Calculated properties

LAK predicts that H_i in an m-HfO₂(010) stack between TiN(001) electrodes with 7.5 O/nm² in excess (at interface 1, 2.1 Å away from the last atomic plane of the electrode, 9.4×10¹³ cm⁻²) (remark: one site in one model) has a Bader charge transfer from defect to electrode, in electrons gained by the electrode of 0.44 and a Bader charge of the H atom of 0.64 e.